Simulation summary

Compound  Symmetry  Theory  Lowest optical phonon at the zone centre (negative if imaginary) [cm⁻¹]
L10 NiPd  P4/mmm  MEAM (force field)  172.2